| Compound | Symmetry | System | Theory | Remark | Result |
|---|---|---|---|---|---|
| Li2PdGa | F-43m | (001) top surface, current in that plane and perpendicular to [110], single crystal with fully diffuse surfaces | r2SCAN + a Boltzmann size-effect model | not checked against measurements; its bulk resistivity comes from a calculation that missed its lab check | resistivity of a 5 nm wide square wire at 295 K 24.9 μΩ cm; resistivity of a 10 nm wide square wire at 295 K 16.5 μΩ cm; resistivity of a 20 nm wide square wire at 295 K 12.4 μΩ cm |
| *CH2CO → *CH2C + *O over Ru(0001) | - | - | harmonic transition-state theory on rev-vdW-DF2 | this method missed its lab check on barriers | lg(k_fwd/s⁻¹) at 200 °C 2.7; lg(k_fwd/s⁻¹) at 300 °C 4.5; lg(k_fwd/s⁻¹) at 400 °C 5.8; log10 of the reverse rate coefficient in s⁻¹ per surface site at 300 °C, for unit coverages of the reacting species -5.0; log10 of the reactive sticking coefficient at 300 °C 0.0 |
| isolated Li⁰–Mg⁰ atom pair | - | lowest state identified, atoms colliding head-on, vs. initial relative kinetic energy | scalar-relativistic PBE0 | not checked against measurements | closest-approach distance at 1 eV 2.063 Å; closest-approach distance at 3 eV 1.654 Å; closest-approach distance at 10 eV 1.154 Å; closest-approach distance at 30 eV 0.827 Å; closest-approach distance at 100 eV 0.569 Å; closest-approach distance at 300 eV 0.3554 Å |
| decomposition of adsorbed W(CO)5 to adsorbed W(CO)4 and adsorbed CO on the W(110) surface | - | - | rev-vdW-DF2 | - | breaking W-C bond distance at the TS 3.41 Å; magnitude of the imaginary frequency at the transition state in the rigid-slab approximation 55 cm^-1; transition-state net Bader charge of the adsorbate -3.16 e; change in forward activation energy on including zero-point energy 0.00 eV |
| WS2/MoS2/WS2 trilayer with AbA CaC AcA stacking (bottom to top) | - | stacking notation starts at the bottom, capitals mark anions, common in-plane lattice imposed on the layers | DFT (LDA) | not checked against measurements | E_VBM − E_vac (top side) -5.401 eV; conduction band edge Ec relative to the vacuum level on the upper side -4.397 eV |
| dimer-reconstructed Si(100)-(2×1) surface with each dimer atom capped by one Cl | - | etch step (*Ge)(*Si)(*SiCl)SiCl + HCl(g) → (*Ge)(*Si)SiCl2 + *SiHCl (HCl breaking the Si-Si dimer bond; Ge in place of one of the site's Si neighbours), 1.18 nm² surface cell | transition-state theory on HSE06-D3(BJ)//r2SCAN+rVV10 | r2SCAN+rVV10 missed its lab check on barriers; a lower path may exist | log10 of the rate in s⁻¹ at which a free site reacts over the barrier with the gas at 1 Torr, 25 °C -25.4; log10 of the rate in s⁻¹ at which a free site reacts over the barrier with the gas at 1 Torr, 250 °C -13.4; log10 of the rate in s⁻¹ at which a free site reacts over the barrier with the gas at 1 Torr, 600 °C -6.9; log10 k (k in s⁻¹) at 25 °C, starting from the adsorbed state -19.4; log10 k (k in s⁻¹) at 250 °C, starting from the adsorbed state -6.6 |
| amorphous InGaZnO4 | - | O atom (neighbours Zn at 1.94 Å (which has 4 O), Zn at 2.04 Å (4 O), In at 2.16 Å (5 O), In at 2.17 Å (6 O); 3.98 Å from the defect) at an O vacancy (charge 0; the missing O was bonded to 1 In, 1 Ga and 1 Zn; nearest metals Zn at 1.6 Å, Ga at 1.9 Å, In at 1.9 Å, Ga at 2.6 Å and Ga at 3.0 Å), spectrum broadened by 1 eV, photon energies calibrated using the experimental ZnO peak | r2SCAN with half a core hole | such values missed their lab check; a learned potential made the glass | oxygen K-edge photoabsorption onset (defined by σ reaching 0.25 Mb) 531.53 eV; O K-edge XAS intensity-weighted average energy (IWAE, 528–548 eV) 538.90 eV; photon energy of the 1st of 3 absorption maxima at the oxygen K edge 533.9 eV; O K-edge NEXAFS peak energy (2nd peak out of 3) 538.4 eV; O K-edge XANES peak position (peak 3 of 3) 542.0 eV |
| BN | F-43m | Si on B's site, in its lowest form at each charge | DFT-HSE06 | not checked against measurements | ΔV_rel (q = -1, EF = EV) 10.3 Å³; relaxation volume (charge state -1, electron reservoir at the CBM) 9.8 Å³; lower bound over defect orientations of the formation energy change per unit tensile biaxial strain in the (001) plane, charge -1, Fermi level at VBM -407 meV/%; max. slope of formation energy vs. (001) biaxial tensile strain across orientational variants of the defect, q = -1, EF = VBM -401 meV/%; strain derivative of the defect formation energy for uniaxial stress along [110] (tensile strain positive), charge state -1, EF at the VBM, minimum over defect orientations -275 meV/%; max ∂E_form/∂ε for [110] uniaxial stress, tension positive, maximum taken over orientations, charge state q = -1, εF = VBM -130 meV/% |
| hydroxylated m-ZrO2(-111) with 4.5 × 10¹⁴ bridging OH/cm² | - | reaction [C4H8O]H* + Hf(NMe2)4 → [C4H8O]Hf(NMe2)3* + HNMe2 (Hf(NMe2)4 = tetrakis(dimethylamido)hafnium) at a full inhibitor layer of butanal (bound by butanal + H* → C4H9O*; 3.0 per nm²), less one molecule per cell,, 1.33 nm² supercell | r2SCAN+rVV10 | an unconfirmed saddle | q_Bader of the reacting H atom at the transition state 0.57 e; q_Bader of the reacting O atom at the transition state -1.21 e; q_Bader of the reacting Hf atom at the transition state 2.45 e; q_Bader of the reacting N atom at the transition state -1.25 e |
| *CH2CH → *C2H2 + *H over Co(0001) | - | - | harmonic transition-state theory on r2SCAN+rVV10//rev-vdW-DF2 | the same calculation in rev-vdW-DF2 missed its lab check on barriers | lg(k_fwd/s⁻¹) at 200 °C 12.9; lg(k_fwd/s⁻¹) at 300 °C 12.8; lg(k_fwd/s⁻¹) at 400 °C 12.8; log10 of the reverse rate coefficient in s⁻¹ per surface site at 300 °C, for unit coverages of the reacting species 4.1 |
| interstitial Mo in organosilicate glass (SiCOH) with CH2 making up a quarter of the inter-silicon bridges | - | total charge +1, EF halfway between the band edges, sample mean over cells with the metal at each cell's lowest-energy site | r2SCAN+rVV10 on r2SCAN geometries | not checked against measurements; the glass is a bond-switching model | insertion energy relative to bulk Mo 4.57 eV; solution energy relative to a free Mo atom -1.42 eV |
| bare NiSi(010), in the setting Pnma, whose b is the shortest axis versus amorphous SiO2 with 4.1 OH per nm² | - | initial uptake of RuO4 with no inhibitor, partial pressure of the precursor: 10 Pa | transition-state theory on r2SCAN+rVV10 (no better than guessing on published processes) | this method missed its lab check on sticking probabilities; first steps on ideal surfaces, not a film's selectivity; one patch of a glass that a learned potential made; the limits are for a further step that takes 1 s or no time; the slab has a lower form; this approach missed its lab check on selectivity; uptake on NiSi(010) may be too high | lower limit of log10 of the uptake rate on NiSi(010) over that on SiO2 at 150 °C 11.3; lower limit of log10 of the uptake rate on NiSi(010) over that on SiO2 at 250 °C 10.0; lower limit of log10 of the uptake rate on NiSi(010) over that on SiO2 at 350 °C 9.1; log10 of the NiSi(010)/SiO2 uptake rate ratio, upper limit, at 150 °C 23.4; log10 of the NiSi(010)/SiO2 uptake rate ratio, upper limit, at 250 °C 22.0; log10 of the NiSi(010)/SiO2 uptake rate ratio, upper limit, at 350 °C 21.1 |
| amorphous In-Ga-Zn-O (In:Ga:Zn = 2:1:2) | - | Zn atom (bonded to 4 O; 3.07 Å from the defect) at an O vacancy holding one H (charge -1; as H on metal; the missing O was bonded to 2 In, 1 Ga and 1 Zn; nearest metals Zn at 1.9 Å, In at 2.0 Å, In at 2.5 Å, Ga at 2.6 Å and Zn at 3.2 Å) | LAK on r2SCAN geometries | such values missed their lab check; a learned potential made the glass; metals trap two of the electrons, and in HSE06 such forms are almost never as stable as charge +1; the sign means little, as η is near 1 | ⁶⁷Zn C_Q 18.3 MHz |
| bare wurtzite ZnO(10-10) | - | ordered monolayer of the thiol C12H26S (R-SH → RS* + H*, R = dodecyl, H* on a surface anion), grafting density 3.98 molecules/nm², 2 per simulation cell | BEEF-vdW on rev-vdW-DF2 geometries | not checked against measurements | SAM formation energy per molecule vs the unfunctionalized surface and gas-phase precursor (negative if exothermic) -2.35 eV |
| fluorinated monoclinic HfO2(-111), with 18.3 F per nm² | - | - | PBEsol ΔSCF on r2SCAN+rVV10 geometries | its lab check passed, but had no case like this; the surface is metastable, as it has a lower form; its calibration, in a metal, may not carry over | bulk-like Hf 4f7/2 binding energy at about 5 Å depth (vacuum-level reference, calibrated using one measured line) 23.30 eV |
| CsCl-type NiAl Σ3 (112)[1-10] symmetric tilt boundary with Co replacing Ni | - | solute concentration per unit boundary area: 1.24 nm⁻² | LDA + Landauer transport | the same calculation in r2SCAN missed its lab check on pure metals' clean boundaries; the solute hardly binds there; the solute's site lies off the boundary plane; the functionals differ widely on the added resistance; what a magnetic solute adds depends strongly on the functional; the functionals differ on the solute's moment; may not be converged; its magnetic state is unsure | spin-up specific resistance 0.619 fΩ m²; RA_↓ 0.619 fΩ m² |